Relaxed structures from a DFT study of O on C's site at the Si core of the Frank partial of vacancy type in SiC (P63mc)

They can include metastable forms and reference structures, such as a clean host or a free molecule. Learned potentials proposed many of the starting structures, and made any amorphous part.

The defect in the perfect supercell (C383OSi384), relaxed in r2SCAN:
768
Lattice="15.992 -20.1532 0 15.992 20.1532 0 0 0 12.3107" pbc="T T T"
Si 17.841 -17.656 0.046
C 17.742 -15.782 0.001
C 21.32 -13.23 -0.001
C 10.661 -8.187 -0.001
C 21.322 -8.19 -0.001
Si 7.108 -7.559 0
Si 23.099 -7.558 0
C 7.109 -5.664 0.002
C 12.439 -5.663 -0.001
C 23.1 -5.663 0
Si 5.333 -5.042 0.004
Si 10.662 -5.039 0
Si 21.323 -5.039 -0.001
Si 26.654 -5.037 0.001
C 5.334 -3.153 0.006
C 10.663 -3.151 0.002
C 15.993 -3.15 -0.001
C 26.655 -3.148 0
Si 3.559 -2.525 0.011
Si 8.886 -2.52 0.004
Si 14.216 -2.519 0
C 3.558 -0.629 0.013
C 8.886 -0.625 0.005
C 14.215 -0.625 0.001
C 30.238 -0.591 0.005
Si 5.336 -0.004 0.009
Si 10.663 -0.001 0.003
Si 15.992 -0.001 0
C 5.333 1.884 0.008
C 10.662 1.888 0.002
C 15.991 1.888 -0.001
Si 7.11 2.517 0.004
Si 12.438 2.519 0.001
C 7.105 4.412 0.002
C 12.437 4.414 0.001
Si 5.327 5.036 0.002
Si 10.66 5.037 0.001
Si 15.991 5.037 -0.001
C 10.66 6.926 0.001
C 15.991 6.926 0
Si 8.883 7.557 0.001
Si 14.214 7.557 0.001
Si 19.544 7.556 -0.001
C 8.884 9.452 0
C 14.214 9.452 0.001
C 19.545 9.451 0
Si 10.661 10.076 0.001
Si 15.991 10.075 0.001
Si 21.322 10.074 -0.001
C 10.662 11.966 0.001
C 15.992 11.964 0.003
C 21.323 11.963 0.001
Si 12.438 12.597 0.002
Si 17.769 12.593 0.003
C 12.44 14.493 0.003
C 17.771 14.488 0.006
Si 15.994 15.11 0.006
C 15.999 17.002 0.013
Si 14.225 17.642 0.005
Si 16.038 20.067 0.057
O 16.292 -18.499 0.415
C 15.114 -15.767 1.512
Si 13.326 -15.126 1.519
Si 18.65 -15.126 1.541
C 13.33 -13.235 1.528
C 18.653 -13.237 1.533
Si 11.551 -12.599 1.53
Si 16.877 -12.599 1.529
C 11.55 -10.703 1.534
C 16.88 -10.703 1.534
C 22.21 -10.703 1.538
Si 7.995 -10.078 1.537
Si 13.327 -10.078 1.534
Si 18.656 -10.079 1.535
C 7.996 -8.19 1.538
C 13.327 -8.189 1.536
C 18.657 -8.19 1.536
C 23.988 -8.189 1.539
Si 9.773 -7.558 1.538
Si 15.103 -7.558 1.536
Si 20.434 -7.559 1.538
Si 25.765 -7.557 1.54
C 9.774 -5.663 1.539
C 15.104 -5.663 1.537
C 20.434 -5.664 1.538
C 25.766 -5.662 1.54
Si 7.998 -5.041 1.541
Si 13.327 -5.039 1.538
Si 18.658 -5.04 1.537
Si 23.988 -5.038 1.538
C 7.999 -3.152 1.543
C 13.328 -3.15 1.539
C 18.658 -3.151 1.538
C 23.989 -3.15 1.538
C 29.324 -3.143 1.54
Si 6.223 -2.522 1.546
Si 11.551 -2.519 1.54
Si 16.881 -2.519 1.538
Si 22.212 -2.519 1.537
Si 27.544 -2.517 1.538
C 6.223 -0.627 1.548
C 11.55 -0.625 1.541
C 16.881 -0.625 1.538
C 22.212 -0.624 1.536
C 27.548 -0.622 1.533
Si 7.999 -0.002 1.544
Si 13.327 -0.001 1.54
Si 18.657 -0.001 1.537
Si 23.989 0.001 1.534
Si 29.323 -0.002 1.541
C 7.998 1.887 1.544
C 13.326 1.888 1.54
C 18.656 1.888 1.537
C 23.987 1.889 1.533
C 29.345 1.88 1.511
Si 9.774 2.519 1.542
Si 15.103 2.519 1.538
Si 20.433 2.519 1.535
Si 25.764 2.52 1.527
C 4.44 4.409 1.541
C 9.772 4.413 1.54
C 15.102 4.414 1.538
C 20.432 4.414 1.535
C 25.764 4.415 1.529
Si 7.995 5.037 1.541
Si 13.326 5.037 1.539
Si 18.656 5.037 1.537
Si 23.987 5.037 1.532
C 7.995 6.925 1.539
C 13.325 6.926 1.54
C 18.656 6.926 1.538
C 23.986 6.926 1.534
Si 6.218 7.556 1.538
Si 11.549 7.557 1.54
Si 16.879 7.557 1.539
Si 22.21 7.557 1.536
C 11.549 9.452 1.54
C 16.879 9.451 1.54
C 22.21 9.451 1.538
Si 7.995 10.076 1.539
Si 13.326 10.076 1.54
Si 18.657 10.074 1.54
C 13.326 11.965 1.541
C 18.658 11.963 1.541
Si 15.103 12.594 1.542
Si 20.436 12.591 1.541
C 15.105 14.489 1.545
C 20.439 14.484 1.543
Si 13.329 15.117 1.541
Si 18.664 15.104 1.546
Si 15.107 -17.642 1.562
C 2.677 -3.165 1.551
C 0.915 -0.672 1.58
Si 2.686 -0.017 1.566
C 2.706 1.876 1.573
Si 4.467 2.515 1.558
Si 16.895 17.602 1.565
C 15.998 -18.273 3.087
Si 17.78 -17.645 3.097
C 17.77 -15.749 3.08
Si 15.995 -15.122 3.067
C 10.662 -13.228 3.07
C 15.992 -13.233 3.066
C 21.321 -13.229 3.077
Si 14.215 -12.6 3.068
Si 19.543 -12.601 3.074
C 8.884 -10.702 3.075
C 14.215 -10.704 3.071
C 19.545 -10.705 3.074
Si 10.662 -10.079 3.074
Si 15.992 -10.079 3.072
Si 21.322 -10.079 3.076
C 10.661 -8.189 3.075
C 15.992 -8.189 3.074
C 21.322 -8.19 3.076
Si 7.108 -7.56 3.078
Si 12.438 -7.558 3.075
Si 17.769 -7.559 3.075
Si 23.099 -7.558 3.077
C 7.11 -5.665 3.08
C 12.439 -5.663 3.076
C 17.769 -5.664 3.076
C 23.1 -5.663 3.077
Si 5.334 -5.044 3.082
Si 10.662 -5.039 3.078
Si 15.992 -5.039 3.076
Si 21.323 -5.039 3.076
Si 26.654 -5.038 3.078
C 5.337 -3.155 3.085
C 10.663 -3.151 3.079
C 15.993 -3.151 3.077
C 21.323 -3.151 3.076
C 26.656 -3.149 3.077
Si 3.562 -2.529 3.091
Si 8.887 -2.52 3.082
Si 14.216 -2.519 3.078
Si 19.546 -2.519 3.076
Si 24.878 -2.518 3.076
C 3.568 -0.635 3.098
C 8.886 -0.625 3.083
C 14.215 -0.625 3.078
C 19.546 -0.625 3.076
C 24.88 -0.623 3.073
C 30.214 -0.627 3.08
Si 0.011 -0.012 3.099
Si 5.341 -0.004 3.091
Si 10.663 -0.001 3.081
Si 15.992 -0.001 3.077
Si 21.323 -0.001 3.075
Si 26.657 0.001 3.073
C 5.346 1.885 3.094
C 10.662 1.888 3.081
C 15.991 1.888 3.077
C 21.321 1.888 3.073
C 26.661 1.889 3.063
Si 7.117 2.518 3.087
Si 12.438 2.519 3.079
Si 17.767 2.519 3.075
Si 23.098 2.519 3.071
Si 28.443 2.519 3.062
C 7.107 4.413 3.08
C 12.437 4.414 3.078
C 17.767 4.414 3.076
C 23.098 4.414 3.071
C 28.433 4.411 3.061
Si 5.33 5.037 3.08
Si 10.661 5.037 3.079
Si 15.991 5.037 3.077
Si 21.321 5.037 3.073
Si 26.653 5.036 3.066
C 10.66 6.926 3.079
C 15.99 6.926 3.078
C 21.321 6.926 3.075
Si 8.883 7.557 3.078
Si 14.214 7.557 3.078
Si 19.544 7.556 3.077
Si 24.876 7.556 3.072
C 8.884 9.452 3.078
C 14.214 9.452 3.079
C 19.545 9.451 3.078
Si 10.661 10.076 3.078
Si 15.991 10.075 3.079
Si 21.322 10.074 3.078
C 10.661 11.965 3.079
C 15.992 11.963 3.081
C 21.323 11.962 3.079
Si 12.438 12.597 3.079
Si 17.769 12.592 3.081
C 12.44 14.493 3.08
C 17.771 14.485 3.084
Si 15.992 15.105 3.088
C 15.993 16.989 3.094
Si 14.219 17.631 3.084
Si 15.104 -17.636 4.614
C 15.103 -15.741 4.601
Si 13.326 -15.116 4.603
Si 18.657 -15.118 4.618
C 13.326 -13.227 4.607
C 18.656 -13.23 4.613
Si 11.549 -12.596 4.609
Si 16.879 -12.597 4.607
C 11.549 -10.701 4.612
C 16.88 -10.702 4.61
C 22.21 -10.702 4.615
Si 7.996 -10.078 4.614
Si 13.326 -10.078 4.611
Si 18.657 -10.079 4.612
C 7.996 -8.19 4.616
C 13.327 -8.189 4.613
C 18.657 -8.19 4.614
C 23.988 -8.189 4.616
Si 9.773 -7.558 4.615
Si 15.103 -7.557 4.613
Si 20.434 -7.558 4.615
Si 25.765 -7.557 4.617
C 9.774 -5.663 4.617
C 15.104 -5.662 4.614
C 20.435 -5.664 4.615
C 25.766 -5.662 4.617
Si 7.998 -5.041 4.619
Si 13.327 -5.039 4.615
Si 18.658 -5.04 4.615
Si 23.989 -5.038 4.616
C 2.669 -3.155 4.627
C 7.999 -3.152 4.621
C 13.328 -3.15 4.617
C 18.658 -3.151 4.615
C 29.32 -3.151 4.621
C 23.989 -3.15 4.615
Si 6.223 -2.522 4.625
Si 11.551 -2.519 4.618
Si 16.881 -2.519 4.615
Si 22.212 -2.519 4.614
Si 27.543 -2.518 4.617
C 0.894 -0.632 4.634
C 6.225 -0.627 4.628
C 11.551 -0.625 4.62
C 16.88 -0.625 4.616
C 22.212 -0.624 4.613
C 27.544 -0.624 4.613
Si 2.67 -0.005 4.631
Si 8 -0.002 4.624
Si 13.327 -0.001 4.618
Si 18.657 -0.001 4.614
Si 23.989 0 4.612
Si 29.321 -0.001 4.617
C 2.672 1.883 4.632
C 8.001 1.887 4.625
C 13.326 1.888 4.618
C 18.655 1.888 4.614
C 23.988 1.889 4.607
C 29.32 1.887 4.604
Si 4.447 2.517 4.628
Si 9.776 2.519 4.621
Si 15.103 2.519 4.616
Si 20.431 2.519 4.612
Si 25.766 2.52 4.604
C 4.442 4.411 4.619
C 9.772 4.414 4.619
C 15.102 4.414 4.616
C 20.431 4.414 4.612
C 25.764 4.414 4.605
Si 7.995 5.037 4.619
Si 13.325 5.038 4.617
Si 18.655 5.037 4.614
Si 23.986 5.037 4.609
C 7.995 6.926 4.617
C 13.325 6.926 4.617
C 18.655 6.926 4.615
C 23.987 6.926 4.611
Si 6.218 7.557 4.617
Si 11.548 7.557 4.618
Si 16.879 7.557 4.617
Si 22.21 7.556 4.614
C 11.549 9.452 4.617
C 16.879 9.451 4.618
C 22.21 9.451 4.616
Si 7.995 10.076 4.616
Si 13.325 10.076 4.618
Si 18.657 10.074 4.618
C 13.325 11.964 4.619
C 18.657 11.963 4.62
Si 15.103 12.593 4.621
Si 20.435 12.593 4.619
C 15.103 14.486 4.625
C 20.436 14.488 4.62
Si 13.327 15.114 4.621
Si 18.659 15.11 4.623
Si 16.884 17.628 4.63
C 15.989 -18.264 6.146
Si 15.989 -15.112 6.141
C 10.659 -13.225 6.148
C 15.991 -13.223 6.145
Si 14.213 -12.594 6.146
C 14.215 -10.699 6.149
Si 15.992 -10.075 6.148
C 21.318 1.888 6.149
C 26.648 1.89 6.143
Si 23.094 2.519 6.146
Si 28.425 2.52 6.141
C 23.095 4.414 6.147
C 28.426 4.415 6.14
Si 26.65 5.039 6.144
Si 17.764 -17.635 6.164
C 17.766 -15.74 6.154
C 21.322 -13.228 6.155
Si 19.545 -12.597 6.153
C 8.883 -10.701 6.153
C 19.545 -10.702 6.152
Si 10.661 -10.077 6.151
Si 21.322 -10.078 6.154
C 10.661 -8.188 6.153
C 15.992 -8.187 6.151
C 21.323 -8.189 6.154
Si 7.108 -7.558 6.155
Si 12.438 -7.557 6.152
Si 17.769 -7.558 6.153
Si 23.099 -7.558 6.155
C 7.108 -5.664 6.157
C 12.439 -5.662 6.154
C 17.77 -5.663 6.154
C 23.1 -5.663 6.155
Si 5.332 -5.041 6.159
Si 10.662 -5.039 6.155
Si 15.993 -5.039 6.154
Si 21.323 -5.039 6.154
Si 26.654 -5.038 6.157
C 5.333 -3.152 6.162
C 10.663 -3.151 6.157
C 15.993 -3.151 6.154
C 21.323 -3.151 6.153
C 26.655 -3.149 6.156
Si 3.556 -2.521 6.165
Si 8.887 -2.52 6.16
Si 14.216 -2.519 6.155
Si 19.546 -2.52 6.154
Si 24.877 -2.518 6.154
C 3.556 -0.626 6.17
C 8.887 -0.625 6.162
C 14.216 -0.625 6.156
C 19.545 -0.625 6.153
C 24.877 -0.624 6.152
C 30.209 -0.624 6.157
Si 0 0.003 6.166
Si 5.333 -0.002 6.166
Si 10.663 -0.001 6.159
Si 15.992 -0.001 6.155
Si 21.322 -0.001 6.152
Si 26.653 0.002 6.151
C 5.332 1.886 6.167
C 10.662 1.888 6.16
C 15.991 1.888 6.155
Si 7.109 2.518 6.162
Si 12.439 2.519 6.157
Si 17.768 2.519 6.153
C 7.106 4.413 6.158
C 12.437 4.414 6.156
C 17.767 4.413 6.153
Si 5.329 5.036 6.158
Si 10.66 5.038 6.157
Si 15.991 5.037 6.155
Si 21.32 5.037 6.15
C 10.66 6.926 6.157
C 15.99 6.926 6.156
C 21.32 6.926 6.152
Si 8.883 7.557 6.156
Si 14.214 7.557 6.156
Si 19.544 7.557 6.154
Si 24.874 7.558 6.15
C 8.883 9.452 6.156
C 14.214 9.452 6.157
C 19.545 9.451 6.156
Si 10.66 10.076 6.156
Si 15.991 10.075 6.157
Si 21.322 10.075 6.155
C 10.661 11.965 6.156
C 15.992 11.963 6.159
C 21.323 11.964 6.157
Si 12.438 12.597 6.158
Si 17.769 12.594 6.159
C 12.439 14.492 6.16
C 17.769 14.489 6.161
Si 15.993 15.113 6.163
C 15.993 17.001 6.167
Si 14.217 17.636 6.16
Si 15.093 -17.626 7.684
C 15.097 -15.733 7.672
Si 13.32 -15.111 7.681
Si 18.651 -15.117 7.694
C 13.323 -13.222 7.684
C 18.655 -13.228 7.691
Si 11.546 -12.593 7.687
Si 16.881 -12.586 7.683
C 11.548 -10.698 7.69
C 16.881 -10.694 7.685
C 22.21 -10.702 7.694
Si 7.994 -10.077 7.692
Si 13.325 -10.075 7.688
Si 18.657 -10.077 7.691
C 7.996 -8.188 7.693
C 13.326 -8.187 7.691
C 18.658 -8.188 7.692
C 23.988 -8.189 7.694
Si 9.773 -7.557 7.692
Si 15.104 -7.557 7.691
Si 20.435 -7.558 7.693
Si 25.765 -7.557 7.695
C 9.773 -5.662 7.694
C 15.104 -5.662 7.692
C 20.435 -5.663 7.693
C 25.766 -5.662 7.696
Si 7.997 -5.04 7.696
Si 13.327 -5.039 7.693
Si 18.658 -5.039 7.693
Si 23.988 -5.038 7.694
C 2.665 -3.15 7.703
C 7.997 -3.151 7.698
C 13.328 -3.15 7.694
C 18.658 -3.151 7.693
C 23.989 -3.15 7.693
C 29.32 -3.147 7.7
Si 6.221 -2.52 7.701
Si 11.551 -2.519 7.696
Si 16.881 -2.519 7.693
Si 22.211 -2.519 7.692
Si 27.542 -2.516 7.695
C 0.887 -0.621 7.709
C 6.22 -0.626 7.704
C 11.551 -0.625 7.697
C 16.881 -0.625 7.693
C 22.21 -0.625 7.691
C 27.542 -0.623 7.692
Si 2.662 0.002 7.707
Si 7.997 -0.002 7.701
Si 13.328 -0.001 7.695
Si 18.657 -0.001 7.692
Si 23.986 0 7.69
Si 29.317 0.007 7.692
C 2.661 1.889 7.707
C 7.995 1.887 7.701
C 13.327 1.888 7.696
C 18.656 1.888 7.692
C 23.976 1.888 7.682
C 29.309 1.892 7.676
Si 4.437 2.519 7.702
Si 9.772 2.519 7.698
Si 15.103 2.519 7.694
Si 20.433 2.519 7.69
Si 25.75 2.52 7.678
C 4.438 4.413 7.697
C 9.771 4.413 7.697
C 15.102 4.414 7.694
C 20.432 4.414 7.69
C 25.756 4.416 7.68
Si 7.994 5.037 7.697
Si 13.326 5.038 7.695
Si 18.656 5.037 7.692
Si 23.982 5.039 7.685
C 7.994 6.926 7.696
C 13.325 6.926 7.695
C 18.656 6.926 7.693
C 23.984 6.928 7.688
Si 6.217 7.556 7.695
Si 11.549 7.558 7.695
Si 16.879 7.557 7.694
Si 22.208 7.557 7.691
C 11.549 9.453 7.695
C 16.88 9.452 7.696
C 22.209 9.452 7.693
Si 7.995 10.076 7.694
Si 13.326 10.077 7.696
Si 18.657 10.075 7.695
C 13.326 11.966 7.697
C 18.657 11.964 7.697
Si 15.103 12.596 7.698
Si 20.434 12.595 7.696
C 15.104 14.492 7.701
C 20.434 14.49 7.698
Si 13.327 15.117 7.699
Si 18.658 15.114 7.699
Si 16.881 17.638 7.704
Si 15.988 -20.132 9.243
C 15.979 -18.255 9.201
Si 17.745 -17.635 9.239
C 17.754 -15.74 9.231
Si 15.977 -15.088 9.201
C 10.654 -13.221 9.225
C 15.994 -13.206 9.216
C 21.32 -13.229 9.234
Si 14.211 -12.589 9.223
Si 19.541 -12.601 9.232
C 8.881 -10.699 9.23
C 14.213 -10.695 9.226
C 19.544 -10.705 9.232
Si 10.658 -10.074 9.228
Si 15.992 -10.076 9.227
Si 21.321 -10.079 9.232
C 10.66 -8.186 9.23
C 15.992 -8.187 9.23
C 21.322 -8.19 9.232
Si 7.108 -7.558 9.233
Si 12.438 -7.557 9.23
Si 17.769 -7.558 9.231
Si 23.099 -7.558 9.233
C 7.108 -5.663 9.235
C 12.439 -5.662 9.232
C 17.77 -5.663 9.232
C 23.1 -5.663 9.233
Si 5.331 -5.04 9.237
Si 10.662 -5.039 9.233
Si 15.993 -5.039 9.232
Si 21.323 -5.039 9.232
Si 26.654 -5.037 9.235
C 5.331 -3.151 9.239
C 10.662 -3.15 9.235
C 15.993 -3.15 9.232
C 21.323 -3.151 9.232
C 26.655 -3.149 9.235
Si 3.555 -2.52 9.24
Si 8.886 -2.52 9.237
Si 14.216 -2.519 9.233
Si 19.546 -2.519 9.232
Si 24.877 -2.518 9.232
C 3.553 -0.625 9.244
C 8.886 -0.625 9.238
C 14.216 -0.625 9.234
C 19.545 -0.625 9.231
C 24.875 -0.624 9.23
C 30.209 -0.615 9.236
Si 5.331 -0.002 9.242
Si 10.662 -0.001 9.236
Si 15.993 -0.001 9.233
Si 21.322 -0.001 9.23
Si 26.651 0.005 9.227
C 5.322 1.886 9.244
C 10.662 1.888 9.236
C 15.992 1.888 9.232
C 21.32 1.888 9.229
C 26.627 1.891 9.209
Si 7.104 2.518 9.24
Si 12.438 2.519 9.234
Si 17.768 2.519 9.231
Si 23.096 2.519 9.226
Si 28.404 2.527 9.204
C 7.104 4.413 9.236
C 12.437 4.414 9.234
C 17.767 4.414 9.231
C 23.096 4.414 9.226
C 28.411 4.421 9.212
Si 5.326 5.036 9.235
Si 10.66 5.038 9.235
Si 15.991 5.037 9.232
Si 21.32 5.037 9.229
Si 26.642 5.043 9.219
C 10.66 6.926 9.234
C 15.991 6.926 9.233
C 21.32 6.926 9.23
Si 8.883 7.557 9.234
Si 14.214 7.558 9.234
Si 19.544 7.557 9.232
Si 24.872 7.56 9.227
C 8.884 9.452 9.233
C 14.214 9.453 9.234
C 19.545 9.452 9.233
Si 10.661 10.077 9.234
Si 15.991 10.076 9.235
Si 21.322 10.075 9.233
C 10.662 11.966 9.234
C 15.992 11.965 9.236
C 21.322 11.964 9.234
Si 12.438 12.598 9.236
Si 17.769 12.595 9.236
C 12.44 14.494 9.238
C 17.769 14.491 9.239
Si 15.993 15.117 9.24
C 15.994 17.01 9.245
Si 14.216 17.644 9.237
Si 14.993 -17.539 10.649
C 15.07 -15.666 10.716
Si 13.303 -15.087 10.74
C 29.255 1.895 10.726
Si 18.644 -15.129 10.768
C 13.312 -13.206 10.762
C 18.65 -13.238 10.773
Si 11.541 -12.585 10.764
Si 16.877 -12.594 10.763
C 11.544 -10.693 10.767
C 16.88 -10.7 10.767
C 22.21 -10.703 10.771
Si 7.995 -10.077 10.77
Si 13.324 -10.075 10.767
Si 18.656 -10.078 10.769
C 7.996 -8.188 10.771
C 13.326 -8.187 10.769
C 18.657 -8.189 10.77
C 23.988 -8.189 10.772
Si 9.773 -7.557 10.771
Si 15.103 -7.557 10.769
Si 20.434 -7.558 10.771
Si 25.765 -7.557 10.773
C 9.774 -5.662 10.772
C 15.104 -5.662 10.77
C 20.435 -5.663 10.771
C 25.765 -5.662 10.773
Si 7.997 -5.04 10.774
Si 13.327 -5.039 10.771
Si 18.658 -5.039 10.771
Si 23.988 -5.038 10.772
C 7.997 -3.151 10.775
C 13.328 -3.15 10.772
C 18.658 -3.151 10.771
C 23.989 -3.15 10.771
C 2.665 -3.147 10.781
C 29.324 -3.14 10.779
Si 6.221 -2.521 10.778
Si 11.551 -2.519 10.773
Si 16.881 -2.519 10.771
Si 22.212 -2.519 10.77
Si 27.543 -2.513 10.773
C 0.888 -0.602 10.797
C 6.22 -0.626 10.779
C 11.551 -0.625 10.774
C 16.881 -0.625 10.771
C 22.211 -0.625 10.769
C 27.546 -0.62 10.77
Si 2.672 -0.007 10.782
Si 7.997 -0.002 10.777
Si 13.327 -0.001 10.773
Si 18.657 -0.001 10.77
Si 23.988 0.001 10.768
Si 29.319 0.022 10.767
C 2.641 1.878 10.793
C 7.996 1.887 10.776
C 13.327 1.888 10.773
C 18.656 1.888 10.77
C 23.984 1.889 10.765
Si 4.435 2.517 10.786
Si 9.773 2.519 10.774
Si 15.103 2.519 10.771
Si 20.433 2.519 10.768
Si 25.76 2.521 10.758
C 4.433 4.409 10.775
C 9.771 4.413 10.774
C 15.102 4.414 10.771
C 20.432 4.414 10.768
C 25.761 4.416 10.761
Si 7.994 5.037 10.774
Si 13.326 5.038 10.772
Si 18.656 5.037 10.77
Si 23.985 5.038 10.765
C 7.994 6.926 10.773
C 13.325 6.926 10.773
C 18.656 6.926 10.771
C 23.985 6.927 10.767
Si 6.217 7.556 10.772
Si 11.549 7.558 10.773
Si 16.879 7.557 10.772
Si 22.209 7.557 10.769
C 11.549 9.453 10.773
C 16.879 9.452 10.773
C 22.21 9.452 10.771
Si 7.995 10.076 10.772
Si 13.326 10.076 10.773
Si 18.657 10.075 10.773
C 13.327 11.966 10.774
C 18.657 11.964 10.774
Si 15.103 12.596 10.775
Si 20.434 12.595 10.774
C 15.104 14.492 10.778
C 20.434 14.49 10.776
Si 13.329 15.12 10.777
Si 18.657 15.114 10.778
Si 16.882 17.636 10.784
Si 15.971 -15.125 12.276
C 10.659 -13.226 12.303
C 15.99 -13.23 12.301
Si 14.212 -12.595 12.3
Si 19.542 -12.602 12.308
C 8.883 -10.701 12.308
C 14.215 -10.7 12.305
C 19.544 -10.706 12.308
Si 10.66 -10.076 12.308
Si 15.991 -10.077 12.306
Si 21.321 -10.079 12.309
C 15.992 -8.188 12.308
Si 12.438 -7.557 12.308
Si 17.769 -7.558 12.308
C 17.769 -5.663 12.309
Si 15.992 -5.039 12.309
C 21.323 -3.151 12.309
Si 19.546 -2.519 12.309
Si 24.878 -2.517 12.309
C 19.546 -0.625 12.309
C 24.879 -0.623 12.307
Si 21.323 -0.001 12.308
Si 26.657 0.005 12.305
C 21.321 1.888 12.307
C 26.651 1.892 12.302
Si 17.768 2.519 12.309
Si 23.098 2.519 12.305
Si 28.431 2.517 12.284
C 17.767 4.413 12.309
C 23.097 4.414 12.304
C 28.43 4.413 12.291
Si 21.321 5.037 12.307
Si 26.652 5.037 12.299
C 21.321 6.926 12.308
Si 24.874 7.557 12.306
